Compound, Space group, Functional, Cell length a [Å], Lattice parameter b [Å], c-axis length [Å]
Pt5PdSe12, C2/m, r²SCAN+D3(BJ), 6.415, 11.11, 11.17